{"formula": "Ba2Hf3Se8", "sg": "C2/m, No. 12", "xc": "r²SCAN+rVV10", "Ba 5p orbital occupancy per atom": 6.0, "centre of gravity of the occupied Ba 5p states with respect to the top of the valence band [eV]": -12.50, "Hf 5d orbital occupancy per atom": 2.6, "Se 4p orbital occupancy per atom": 4.8, "centre of gravity of the occupied Se 4p states with respect to the top of the valence band [eV]": -2.00}
{"formula": "Mg3Ag2Sn", "sg": "P4/mmm, No. 123", "xc": "DFT-r2SCAN", "Ag 4d orbital occupancy per atom": 9.9, "occupied Ag 4d band centre relative to E_F [eV]": -5.44, "Sn 5s orbital occupancy per atom": 1.8, "occupied Sn 5s band centre relative to E_F [eV]": -7.21, "Sn 5p orbital occupancy per atom": 3.4, "occupied Sn 5p band centre relative to E_F [eV]": -3.09}
{"formula": "CsRbMnBr4", "sg": "P21/m", "xc": "r²SCAN+U+rVV10", "Br 4p orbital occupancy per atom": 5.7, "centre of gravity of the occupied Br 4p states with respect to the top of the valence band [eV]": -1.64}
{"formula": "MgTiPd2Sb2", "sg": "I-42d", "xc": "DFT-r2SCAN", "Sb 5p orbital occupancy per atom": 4.0, "centre of gravity of the occupied Sb 5p states with respect to the top of the valence band [eV]": -3.48}
{"formula": "SrPtF5", "sg": "C2/c, No. 15", "xc": "DFT-r2SCAN", "Pt 5d orbital occupancy per atom": 7.8, "occupied Pt 5d band centre relative to E_F [eV]": -3.65, "F 2p orbital occupancy per atom": 5.6, "occupied F 2p band centre relative to E_F [eV]": -5.69}
{"formula": "C22H20N4O6", "sg": "P-1, No. 2", "xc": "r²SCAN+rVV10", "N 2p orbital occupancy per atom": 3.6, "centre of gravity of the occupied N 2p states with respect to the top of the valence band [eV]": -4.54}
{"formula": "CrRh2", "sg": "P63/mmc", "xc": "DFT-r2SCAN", "Cr 3d orbital occupancy per atom": 4.9, "occupied Cr 3d band centre relative to E_F [eV]": -2.38, "Rh 4d orbital occupancy per atom": 8.2, "occupied Rh 4d band centre relative to E_F [eV]": -2.99}
{"formula": "Mn4Ni15In", "sg": "P4/mmm, No. 123", "xc": "DFT-r2SCAN", "Mn 3d orbital occupancy per atom": 5.7, "occupied Mn 3d band centre relative to E_F [eV]": -2.51, "Ni 3d orbital occupancy per atom": 8.8, "occupied Ni 3d band centre relative to E_F [eV]": -2.03, "In 5s orbital occupancy per atom": 1.3, "occupied In 5s band centre relative to E_F [eV]": -6.82}
{"formula": "Ca2CuIrN2", "sg": "Pmmm", "xc": "DFT-r2SCAN", "Cu 3d orbital occupancy per atom": 9.5, "occupied Cu 3d band centre relative to E_F [eV]": -2.99, "Ir 5d orbital occupancy per atom": 7.7, "occupied Ir 5d band centre relative to E_F [eV]": -2.62, "N 2p orbital occupancy per atom": 4.5, "occupied N 2p band centre relative to E_F [eV]": -4.01}
{"formula": "Zr3Ag2", "sg": "I4/mmm, No. 139", "xc": "DFT-r2SCAN", "Zr 4d orbital occupancy per atom": 3.1, "occupied Zr 4d band centre relative to E_F [eV]": -1.39, "Ag 4d orbital occupancy per atom": 9.7, "occupied Ag 4d band centre relative to E_F [eV]": -5.36}
{"formula": "KCaCo2Cl8", "sg": "P-1, No. 2", "xc": "r²SCAN+U+rVV10", "K 3p orbital occupancy per atom": 6.0, "centre of gravity of the occupied K 3p states with respect to the top of the valence band [eV]": -12.09, "Co 3d orbital occupancy per atom": 7.1, "centre of gravity of the occupied Co 3d states with respect to the top of the valence band [eV]": -3.49, "Cl 3p orbital occupancy per atom": 5.6, "centre of gravity of the occupied Cl 3p states with respect to the top of the valence band [eV]": -1.88}
{"formula": "Mn2TiSnO6", "sg": "R3, No. 146", "xc": "r²SCAN+U", "Sn 5p orbital occupancy per atom": 0.9, "centre of gravity of the occupied Sn 5p states with respect to the top of the valence band [eV]": -5.28, "O 2p orbital occupancy per atom": 5.1, "centre of gravity of the occupied O 2p states with respect to the top of the valence band [eV]": -3.55}
{"formula": "C14H18I2N2P2", "sg": "P2_1, No. 4", "xc": "r²SCAN+rVV10", "C 2p orbital occupancy per atom": 2.9, "centre of gravity of the occupied C 2p states with respect to the top of the valence band [eV]": -5.47, "H 1s orbital occupancy per atom": 0.7, "centre of gravity of the occupied H 1s states with respect to the top of the valence band [eV]": -5.90, "P 3p orbital occupancy per atom": 2.5, "centre of gravity of the occupied P 3p states with respect to the top of the valence band [eV]": -4.46}
{"formula": "YNi2B2", "sg": "C2/c, No. 15", "xc": "DFT-r2SCAN", "Y 4d orbital occupancy per atom": 2.0, "occupied Y 4d band centre relative to E_F [eV]": -3.09, "Ni 3d orbital occupancy per atom": 8.7, "occupied Ni 3d band centre relative to E_F [eV]": -2.71, "B 2p orbital occupancy per atom": 2.7, "occupied B 2p band centre relative to E_F [eV]": -4.11}
{"formula": "Mg6Al7", "sg": "R-3m, No. 166", "xc": "DFT-r2SCAN", "Al 3p orbital occupancy per atom": 2.7, "occupied Al 3p band centre relative to E_F [eV]": -3.68}
{"formula": "HfZrTiIr", "sg": "Imm2, No. 44", "xc": "DFT-r2SCAN", "Ir 5d orbital occupancy per atom": 7.9, "occupied Ir 5d band centre relative to E_F [eV]": -3.40}